When antisite Ta on the Co sublattice in Sr2CoTaO6 (No. 225) (at the allowed chemical potentials that minimize its formation energy) is calculated with r2SCAN with HSE06 band edges (remark: further charges may be stable), the formation energy with Fermi level at valence band top (charge +2) is -4.85 eV and the formation energy with Fermi level at valence band top (charge +1) is -1.37 eV. We ran r2SCAN with HSE06 band edges on O on the P site in BeSnAsP (No. 24) (at the allowed chemical potentials that minimize its formation energy) (remark: further charges may be stable) and found that its formation energy with Fermi level at valence band top (charge +1) is 3.45 eV, its formation energy with Fermi level at valence band top (charge 0) is 3.63 eV, its formation energy with Fermi level at valence band top (charge -1) is 3.75 eV, its formation energy with Fermi level at valence band top (charge -2) is 4.96 eV and its formation energy with Fermi level at valence band top (charge -3) is 6.46 eV. We ran r2SCAN with HSE06 band edges on O on N's site in La5O2NS4 (C2/m) (in the growth that favours it most) (remark: further charges may be stable) and found that its formation energy with Fermi level at valence band top (charge +1) is -1.92 eV and its formation energy with Fermi level at valence band top (charge 0) is 0.31 eV. We ran r2SCAN+rVV10 with HSE06 band edges on P on Se's site in Ag3AsSe4 (Pmn21) (site 4b at 0.24 0.63 0.5, in the growth that favours it most) (remark: further charges may be stable) and found that its formation energy with Fermi level at valence band top (charge +1) is 2.06 eV and its formation energy with Fermi level at valence band top (charge -1) is 2.15 eV. When S on O's site in PdB2O4 (I-42d) (site 16e at 0.07 0.66 0.25, in the growth that favours it most) is calculated with r2SCAN with HSE06 band edges, the formation energy with Fermi level at valence band top (charge +1) is 3.32 eV and the formation energy with Fermi level at valence band top (charge 0) is 4.36 eV. When Ba on the Rb site in RbAuBr4 (No. 14) (assuming phase equilibrium with the bulk decomposition products) is calculated with r2SCAN+rVV10 with HSE06 band edges (remark: further charges may be stable), the formation energy with Fermi level at valence band top (charge +1) is -1.09 eV. When a vacant O site in antiperovskite K3OI (at the allowed chemical potentials that minimize its formation energy) is calculated with r2SCAN+rVV10 with HSE06 band edges (remark: further charges may be stable), the formation energy with Fermi level at valence band top (charge +2) is -1.41 eV, the formation energy with Fermi level at valence band top (charge +1) is -0.82 eV and the formation energy with Fermi level at valence band top (charge 0) is 1.28 eV. We ran r2SCAN with HSE06 band edges on a vacant Ga site in chalcopyrite CuGaS2 (at the allowed chemical potentials that minimize its formation energy) (remark: further charges may be stable) and found that its formation energy with Fermi level at valence band top (charge +1) is 2.99 eV and its formation energy with Fermi level at valence band top (charge -3) is 4.79 eV.